Simulation summary

With OFR2, we obtain for Zr4OsRu3Fe4Sn4 [P-43m] (remark: doubtful: it includes the strain energy of another functional's geometry) a mixing enthalpy with respect to P-43m ZrRuFeSn and P-43m ZrOsFeSn of 1.370 meV atom⁻¹.
Calculations on Zr4RuOs3Fe4Sn4 [P-43m] with AM05 (remark: doubtful: it includes the strain energy of another functional's geometry) yield a mixing enthalpy with respect to P-43m ZrRuFeSn and P-43m ZrOsFeSn of -0.684 meV atom⁻¹.